First-principles data

Within PBE+D3(BJ), an antimony dopant on a sulfur site (Sb_{S}) (site 4 of 4) in TaMo2ReS8 (Imm2, orthorhombic) (6.25% Sb) is found to have a unit-cell edge length a of 3.173 Å, a lattice parameter b of 24.58 Å, a cell length c of 5.494 Å, an average nearest-neighbor distance at the 3-coordinate dopant site of 2.768 Å and a change in average atomic volume of 2.133 %.
ordered Zn0.25Cd0.75O (P-43m, cubic) was studied in AM05, where its highest phonon frequency at q = 0 for the cell used in the calculation equals 516.0 1/cm and its energy relative to the composition-weighted average of ZnO and CdO in their F-43m forms equals 14.92 meV atom⁻¹.